{"formula": "dinickel germanide", "sg": "#194", "case": "under an applied pressure of 5 GPa", "xc": "rVV10", "DOS within ~0.2 eV of E_F [states/eV per atom]": 0.591}
{"formula": "LaLi₃", "sg": "#221", "xc": "DFT (PBE)", "formation energy [eV atom⁻¹]": 0.28}
{"formula": "TiTaHfSi₆", "sg": "#3", "xc": "MACE-MPA-0 (machine-learned potential)", "formation energy [eV atom⁻¹]": -0.48}
{"formula": "NaMgBO3", "sg": "C2/c", "case": "+1% uniaxial strain along [100], other dimensions held", "xc": "GLLB-SC", "remark": "doubtful", "direction-averaged hole mass m_h (harmonic mean) [m_0]": 1.885}
{"formula": "Cu₂SrB₂O₆", "sg": "#140", "case": "under biaxial strain of +2% in the (100) plane", "xc": "DFT (PBE)", "remark": "not the ground state; doubtful", "net magnetization [μB per atom]": 0.18}
{"formula": "ZnCdNI", "sg": "#160", "xc": "SCAN", "remark": "doubtful: it includes the strain energy of another functional's geometry", "formation energy [eV atom⁻¹]": 0.14}
{"formula": "La3ScO6", "sg": "R-3", "case": "-1% biaxial strain in the (11-20) plane", "xc": "PET-OMAD-S (machine-learned potential)", "energy relative to the unstrained structure [meV per atom]": 1.358, "⟨σ_∥⟩ (tension positive) [GPa]": -1.381}
{"formula": "NbRu₂PbO₆", "sg": "#123", "xc": "hybrid DFT (HSE06)", "remark": "doubtful", "net magnetization [μB per atom]": 0.10}
{"formula": "Cu2MnSn", "sg": "Ama2", "case": "+1% uniaxial strain along [100]", "xc": "DFT (PBEsol)", "remark": "not the ground state", "net magnetization [μB per atom]": 0.68, "lab value": "unstrained Cu2MnSn (Fm-3m): saturation moment per atom = 1.02 μB (printed as average moment per Mn atom)"}
{"formula": "GaYN₂", "sg": "#123", "xc": "PET-MAD-S 1.6 (machine-learned potential)", "elastic constant C44 [GPa]": 113.7, "Poisson's ratio from the Hill-averaged bulk and shear moduli": 0.227, "polycrystalline longitudinal sound velocity [km s⁻¹]": 7.398, "transverse elastic wave velocity in the polycrystal [km s⁻¹]": 4.397, "θ_D from the mean sound velocity [K]": 623.8}
{"formula": "AlCo₂Ta", "sg": "#123", "xc": "SevenNet-0 (machine-learned potential)", "mean atomic volume [Å3/atom]": 13.0}
{"formula": "NiPt₅Ge₃Si", "sg": "#38", "case": "[010]–[100] shear strain: +1.5%", "xc": "DFT (PBE)", "DOS within ~0.2 eV of E_F [states/eV per atom]": 0.404, "energy relative to the unstrained structure [meV per atom]": 0.574, "shear component of the stress tensor [GPa]": 0.788}